DFT results

heavily doped CdTe (F-43m) with 6.25% substitution of Te by Sb ([Sb] = 9.0×10²⁰ cm⁻³), neutral dopants in a periodic supercell, lattice constants fixed at the undoped r2SCAN+rVV10 values, without SOC; TASK on r²SCAN geometries (remark: the same calculation in HSE06 missed its lab check); rise of the absorption edge (undoped host with as many holes in rigid bands) 0.362 eV; optical effective mass (undoped host with as many holes in rigid bands) 0.640 m_e; unscreened plasma energy (undoped host with as many holes in rigid bands) 1.39 eV
bulk GaSb (F-43m) in which Te substitutes for 6.25% of the Sb (N_Te = 1.1×10²¹ cm⁻³), neutral dopants in a periodic supercell, lattice constants fixed at the undoped r2SCAN+rVV10 values, without SOC; r2SCAN (remark: the same calculation in HSE06 missed its lab check; the sampled k-points may miss some valleys); rise of the absorption edge (undoped host with as many electrons in jellium) 0.699 eV; optical effective mass (undoped host with as many electrons in jellium) 0.204 m_e; unscreened plasma energy (undoped host with as many electrons in jellium) 2.73 eV
GaAlAs2 (P-4m2) with S on 6.25% of the As sites (1.4×10²¹ cm⁻³), ordered alloy, periodic array of neutral dopants, at the undoped r2SCAN lattice, no spin-orbit coupling; LAK on r²SCAN geometries (remark: the same calculation in HSE06 missed its lab check; the sampled k-points may miss some valleys); rise of the absorption edge (undoped host with as many electrons in jellium) 0.366 eV; optical effective mass (undoped host with as many electrons in jellium) 0.386 m_e; unscreened plasma energy (undoped host with as many electrons in jellium) 2.21 eV
heavily doped ZnSe (F-43m) with 3.12% substitution of Se by P ([P] = 6.9×10²⁰ cm⁻³), neutral dopants on a regular lattice, r2SCAN cell of the dopant-free crystal, SOC off; r2SCAN (remark: the same calculation in HSE06 missed its lab check); rise of the absorption edge 0.207 eV; optical effective mass of the holes 0.709 m_e; unscreened plasma energy 1.16 eV
heavily doped ZnSe (F-43m) with 3.12% substitution of Se by I ([I] = 6.9×10²⁰ cm⁻³), neutral dopants on a regular lattice, r2SCAN cell of the dopant-free crystal, SOC off; TASK on r²SCAN geometries (remark: the same calculation in HSE06 missed its lab check); rise of the absorption edge (undoped host with as many electrons in rigid bands) 1.156 eV; optical effective mass (undoped host with as many electrons in rigid bands) 0.412 m_e; unscreened plasma energy (undoped host with as many electrons in rigid bands) 1.52 eV
O-doped InN (P63mc, 2.78% of N sites substituted, 8.9×10²⁰ cm⁻³), neutral dopants on a regular lattice, r2SCAN cell of the dopant-free crystal, SOC off; TASK on r²SCAN geometries (remark: the same calculation in HSE06 missed its lab check); rise of the absorption edge (undoped host with as many electrons in rigid bands) 1.693 eV; optical effective mass (undoped host with as many electrons in rigid bands) 0.390 m_e; unscreened plasma energy (undoped host with as many electrons in rigid bands) 1.77 eV
heavily doped GaSb (F-43m) with 1.56% substitution of Ga by Cd ([Cd] = 2.7×10²⁰ cm⁻³), neutral dopants in a periodic supercell, lattice constants fixed at the undoped r2SCAN+rVV10 values, without SOC; TASK on r²SCAN geometries (remark: the same calculation in HSE06 missed its lab check); rise of the absorption edge (undoped host with as many holes in rigid bands) 0.322 eV; optical effective mass (undoped host with as many holes in rigid bands) 0.293 m_e; unscreened plasma energy (undoped host with as many holes in rigid bands) 1.14 eV
Ge-substituted In2O3 (Ia-3, 1.56% of In atoms replaced, dopant density 4.8×10²⁰ cm⁻³), r2SCAN cell dimensions of the dopant-free crystal, periodic neutral dopants on 6-coordinate sites with O ligands, local point group -3, spin-orbit effects excluded; r2SCAN (remark: the same calculation in HSE06 missed its lab check; another form is close in energy, and other methods may prefer it); rise of the absorption edge (undoped host with as many electrons in rigid bands) 0.854 eV; optical effective mass (undoped host with as many electrons in rigid bands) 0.329 m_e; unscreened plasma energy (undoped host with as many electrons in rigid bands) 1.41 eV
Zn2SnO4 (P4122) with Cl on 3.12% of the O sites (1.5×10²¹ cm⁻³), periodic array of neutral dopants, site beside 3 Zn and 1 Sn, at the undoped r2SCAN lattice, site symmetry 1, no spin-orbit coupling; TASK on r²SCAN geometries (remark: the same calculation in HSE06 missed its lab check); rise of the absorption edge (undoped host with as many electrons in rigid bands) 1.284 eV; optical effective mass (undoped host with as many electrons in rigid bands) 0.487 m_e; unscreened plasma energy (undoped host with as many electrons in rigid bands) 2.09 eV
heavily doped CdTe (F-43m) with 1.56% substitution of Cd by Na ([Na] = 2.3×10²⁰ cm⁻³), neutral dopants in a periodic supercell, lattice constants fixed at the undoped r2SCAN+rVV10 values, without SOC; TASK on r²SCAN geometries (remark: the same calculation in HSE06 missed its lab check); rise of the absorption edge 0.173 eV; optical effective mass of the holes 0.645 m_e; unscreened plasma energy 0.695 eV
Zn2SnO4 (P4122) doped with 3.1×10^21 cm^-3 Ga on Zn sites (12.5% substitution), r2SCAN cell dimensions of the dopant-free crystal, periodic neutral dopants on 6-coordinate sites with O ligands, local point group 2, spin-orbit effects excluded; HSE06 on r²SCAN geometries (remark: this method missed its lab check; another form is close in energy, and other methods may prefer it); rise of the absorption edge (undoped host with as many electrons in rigid bands) 1.940 eV; optical effective mass (undoped host with as many electrons in rigid bands) 0.567 m_e; unscreened plasma energy (undoped host with as many electrons in rigid bands) 2.74 eV
heavily doped GaSb (F-43m) with 3.12% substitution of Ga by Ge ([Ge] = 5.5×10²⁰ cm⁻³), neutral dopants in a periodic supercell, lattice constants fixed at the undoped r2SCAN+rVV10 values, without SOC; LAK on r²SCAN geometries (remark: the same calculation in HSE06 missed its lab check); rise of the absorption edge (undoped host with as many electrons in rigid bands) 0.501 eV; optical effective mass (undoped host with as many electrons in rigid bands) 0.178 m_e; unscreened plasma energy (undoped host with as many electrons in rigid bands) 2.06 eV